DFT results

1. Al8SbAs7 (F-43m, cubic), interstitial ruthenium atom (Ru_i), ordered alloy: DFT-r2SCAN Bader charge on Ru for defect charge state q = +2 -0.40 e, Bader charge on Ru for defect charge state q = +1 -0.56 e, Bader charge on Ru for defect charge state q = 0 -0.71 e
2. rock-salt PbSe (Fm-3m), interstitial Ru: r²SCAN+rVV10 Bader charge on Ru for defect charge state q = 0 0.05 e